First-principles data

SCAN gives YScGa$_2$O$_6$ [No. 147] (remark: doubtful: it includes the strain energy of another functional's geometry) an energy of mixing from YGaO3 and ScGaO3 in the P63cm structure of -1.945 meV/atom.
PBEsol predicts that the (100) In$_4$AlP$_4$As surface [No. 119] (4.1 Å thick film) has an ionization energy of 5.24 eV.
PBEsol gives Ag4AuSn [C2/m] a density of states within about 0.4 eV of the Fermi level of 0.280 states/eV per atom and an energy of mixing from Ag5Sn and Au5Sn in the C2/m structure of -21.48 meV/atom.
TM gives the (010) surface of PtPd5 [C2/m] (12.4 Å film) (remark: doubtful: it includes the strain energy of another functional's geometry) a surface energy of 2.20 J/m2.
PBEsol+DMFT gives the (110) MnCoPtAl surface [No. 216] (6.3 Å thick film) a calculated band gap of 0.00 eV.
r2SCAN predicts that the (100) Ti$_8$Si surface [No. 139] (4.3 Å thick film) has a surface energy of 2.10 J/m2.
HSE06 gives a Rh-on-W substitution (RhW) in SrWO$_4$ [No. 15] (on 1 of 4 sublattice sites) a calculated gap between filled and empty levels of 1.681 eV, a net spin moment of the cell of 1 μB and a largest spin moment on one atom of 0.400 μB.
r2SCAN predicts that a neutral vacant Y site (VY) (7-fold site) in Y$_2$MnS$_4$ [No. 36] (28 atoms per supercell, pure elements as reference) (remark: not the ground state) has a defect formation energy of 7.67 eV.
BEEF-vdW predicts that the (001) PdAg$_2$ surface [No. 62] (18.1 Å thick film) (remark: doubtful: it includes the strain energy of another functional's geometry) has a surface energy of 0.94 J/m2.
HSE06+D3(BJ) predicts that 4Ha-TaSe$_2$ has a density of states within about 0.4 eV of the Fermi level of 0.534 states/eV per atom.
HSE06 predicts that the (110) Y$_5$Ir$_4$Ni surface [No. 123] (9.4 Å thick film) (remark: doubtful: it includes the strain energy of another functional's geometry) has a surface energy of 1.43 J/m2.
r2SCAN predicts that a Sn-on-Al substitution (SnAl) (next to 4 P) in Al$_4$P$_3$As [No. 115] (on 1 of 16 sublattice sites) (remark: doubtful) has a substitution energy of 2.30 eV.